the reaction Ni(dmap)2* → Ni(dmap)* + dmap* on Al-terminated NiAl(100) (dmap: 1-dimethylamino-2-propoxide) was studied in rev-vdW-DF2, where its d(Ni–O) at the transition state for the bond being cleaved equals 3.02 Å, its rigid-slab imaginary frequency at the first-order saddle point, given as a positive number equals 102 1/cm, its transition-state net Bader charge of the adsorbate equals -3.15 e and its zero-point vibrational energy correction to the forward reaction barrier equals -0.02 eV.